DFT results

LaHS$_{2}$ (P2$_{1}$/m), (110) slab, 10.1 Å film
functional: HSE
electron affinity: 1.3 eV

Ga$_{2}$AlP$_{3}$ (Cc), (010) slab, 17.3 Å film
functional: HSEsol
electron affinity: 4.2 eV

In$_{3}$AsSSe$_{2}$ (Pmn2$_{1}$), (100) slab, 10.3 Å film
functional: GGA-PBEsol
electron affinity: 4.4 eV

BaSiTe3 (P-1), (100) surface, 5.6 Å film
functional: SCAN+rVV10
electron affinity: 3.5 eV

Al5PSb4 (I-4), (100) surface, 9.5 Å film
functional: HSE
electron affinity: 4.4 eV

BaPdO$_{3}$ (P6$_{3}$mc), (11$\bar{2}$0) slab, 8.5 Å film
functional: HISS
electron affinity: 3.3 eV

ordered NaCl$_{0.8}$Br$_{0.2}$ (C2/m), (110) slab, 3.8 Å film
functional: v2-sregTM
electron affinity: 2.3 eV

HgZn$_{4}$S$_{4}$Se (Imm2), (100) slab, 7.8 Å film
functional: HSE
electron affinity: 3.8 eV

SrBiSe2F (P4/nmm), sheet, 2 layers
functional: rVV10
electron affinity: 5.0 eV

Pb2Sn4S3Se3 (P-3m1), (10-10) surface, 3.6 Å film
functional: r²SCAN
electron affinity: 3.9 eV

ordered Mg$_{0.5}$Hg$_{0.5}$Se (Pna2$_{1}$), (100) slab, 11.1 Å film
functional: TM
electron affinity: 4.3 eV

ZnTiO3 (P-1), (110) surface, 11.7 Å film
functional: r²SCAN
electron affinity: 2.9 eV